ScCuZn$_{2}$ [F-43m] by r2SCAN meta-GGA => CIE L* 74, color coordinate a* 12, yellowness (b*) 12, CIELAB chroma C* 17
Sr2Mg [P4/mmm] by r2SCAN meta-GGA => CIE L* 77, color coordinate a* 11, yellowness (b*) -6, CIELAB chroma C* 13
Hf$_{3}$RhSi$_{3}$ [Cmcm] by r2SCAN meta-GGA => CIE L* 75, color coordinate a* -1, yellowness (b*) 1, CIELAB chroma C* 2
LuCu$_{6}$O$_{8}$Br [Fm-3m] by r2SCAN meta-GGA => CIE L* 59, color coordinate a* 1, yellowness (b*) -1, CIELAB chroma C* 1
BaCu$_{2}$Zn$_{3}$ [Cmcm] by r2SCAN meta-GGA => CIE L* 83, color coordinate a* 1, yellowness (b*) 10, CIELAB chroma C* 10
Cu$_{11}$Ga [Cmmm] by r2SCAN meta-GGA => CIE L* 86, color coordinate a* 4, yellowness (b*) 9, CIELAB chroma C* 10
In$_{12}$GaSn$_{3}$ [P4/mmm] by r2SCAN meta-GGA => CIE L* 95, color coordinate a* 0.00, yellowness (b*) 0.00, CIELAB chroma C* 0.00
SrNbNiAs2 [I-4m2] by r2SCAN meta-GGA => CIE L* 72, color coordinate a* -4, yellowness (b*) 6, CIELAB chroma C* 7
BaPb$_{3}$ [R-3m] by r2SCAN meta-GGA => CIE L* 84, color coordinate a* 0.00, yellowness (b*) 0.00, CIELAB chroma C* 0.00
AgZnGaAl$_{2}$ [P2$_{1}$/m] by r2SCAN meta-GGA => CIE L* 92, color coordinate a* 0.00, yellowness (b*) -1, CIELAB chroma C* 1
Co2Al [Cmmm] by r2SCAN meta-GGA => CIE L* 77, color coordinate a* 6, yellowness (b*) 3, CIELAB chroma C* 7
CsCl-type TmCd [Pm-3m] by r2SCAN meta-GGA => CIE L* 76, color coordinate a* 2, yellowness (b*) 2, CIELAB chroma C* 2